DFT results

- Pb5CdTe6 [C2/m], -2% uniaxial strain along [100]: GFN1-xTB (tight binding) ΔE vs. the undeformed cell 1.640 meV/atom, uniaxial stress (tension positive) -0.848 GPa